{"formula": "wurtzite AlN", "sg": "P63mc", "case": "C on N's site next to Ti on Al's site, charge +1, spin 1/2, about C3v symmetry, nucleus: Al with 3 N at 1.87 to 1.89 Å and 1 C at 1.98 Å, 1.98 Å from the atom with the most spin, mean of 3 alike", "xc": "hybrid DFT (HSE06)", "quadrupole coupling eQVzz/h of ²⁷Al [MHz]": 3.67, "field-gradient asymmetry η": 0.80, "net spin on the atom (in its Voronoi cell) [electrons]": 0.007, "net s spin on the atom (in its PAW sphere) [electrons]": -0.002, "net d spin on the atom (in its PAW sphere) [electrons]": 0.005}